[r2SCAN] zinc-blende Ge0.5Si0.5, interstitial nitrogen atom, ordered model, charge -1: distance from N to Si (the nearest Si) = 1.70 Å, stretching force constant between N and Si (the nearest Si) = 21.1 eV/Å², distance from N to Si (the 2nd nearest Si) = 1.79 Å, stretching force constant between N and Si (the 2nd nearest Si) = 10.7 eV/Å², distance from N to Ge (the nearest Ge) = 1.92 Å, stretching force constant between N and Ge (the nearest Ge) = 12.7 eV/Å²